Simulation summary

Formula	Method	Remark	Energy change on segregation from the lowest-energy site in bulk Cu (negative if energetically favourable) [eV]
diffusion of manganese along the Σ3 (112)[11̄0] symmetrical tilt grain boundary in face-centered cubic copper	r²SCAN	this method missed its lab check	-0.15